Computed values

Crystal & Space group & System & Theory & Remark & Result \\
\hline
Ga₂SeS & R3m, rhombohedral & 2D form, thickness 1 layer & PBE & doubtful & electron affinity 3.40 eV \\
Sn₂GeSe₆ & C2/m, monoclinic & 2D form, thickness 1 layer & PET-OMAD-S+D3(BJ) (machine-learned potential) & - & energy of formation -0.15 eV/atom \\
In3GaSe4 & P3m1 & neutral Se vacancy (site 1 of 4), 32-atom cell & PBE+D3(BJ) & - & mean outward shift of the defect site's first shell of neighbours -0.266 Å; largest shift of a host atom 0.273 Å \\
SrLa₂In & Fm3̄m, cubic & - & RPBE & - & volume 37.0 Å³/atom \\
Rb (rubidium) & Im3̄m, cubic & substitutional Sr dopant, 1 in every 32 substituted & PBEsol & - & substitution energy 0.52 eV \\
Nb4Co4Sn3Pb & P-43m & Al substituting for Sn, 1 in 6 & LDA & doubtful: it includes the strain energy of another functional's geometry & substitution energy 0.68 eV \\
Zn2SSe & R3m & (11-20) surface, 7.9 Å film & HSE06@PBE & - & ionization energy 6.63 eV \\
In3GaSe2S2 & P3m1 & neutral Se vacancy (site 2 of 2), 32-atom cell & HSE06@PBE & - & calculated widest gap near the Fermi level 0.969 eV; calculated gap between filled and empty levels 0.969 eV \\
β-yttrium disilicate & - & In substituting for Si, 1 in every 6 substituted & PBEsol & - & net spin moment of the cell 0.999 μB; largest spin moment on one atom 0.313 μB \\
ReRuB4 & P-6m2 & neutral Ru vacancy, 24-atom cell, from the pure elements & PBEsol & - & defect formation energy 4.25 eV \\
vacancy-ordered double perovskite cesium hexachlorogermanate & Fm3̄m, cubic & Al substituting for Ge, 1 in every 4 substituted & PBE & - & net spin moment of the cell 0.996 μB; largest spin moment on one atom 0.108 μB \\
MgSn & Pmmn, orthorhombic & (100) face, 8.9 Å thin film & LDA & - & mean distance to the nearest neighbour 2.919 Å; distance between the film's outermost nuclei 6.939 Å; shortest distance between two atoms 2.863 Å \\
CdHgTe₂ & P3m1, trigonal & (112̄0) face, 9.2 Å thin film & r2SCAN & - & ionization energy 5.45 eV \\
Bi₄O₄TeSe & Cmmm, orthorhombic & - & PBEsol & - & bulk modulus 83 GPa \\
CoNiSi4 & P4/mmm & - & GFN1-xTB (tight binding) & - & volume 14.2 Å³/atom \\
SnGeSb₂Te₅ & Cm, monoclinic & neutral Sb vacancy (site 1 of 2), supercell of 36 atoms & r2SCAN & - & mean outward shift of the defect site's first shell of neighbours 0.123 Å; largest shift of a host atom 0.390 Å \\